r2SCAN+rVV10 gives MoOCl4 adsorbed on a full inhibitor layer of aniline (bound by aniline → C6H6N* + ½ H2; 2.6 per nm²), less one molecule per cell, on pristine Mo(110) (1.54 nm² of surface per supercell) a shortest distance from the molecule's O to the surface's Mo of 2.06 Å, a shortest distance from the molecule's Mo to the surface's Mo of 2.64 Å, a height of the precursor's Mo above the undisturbed layer's top heavy atom of -0.1 Å and a net Bader charge of the adsorbed molecule of -2.32 e.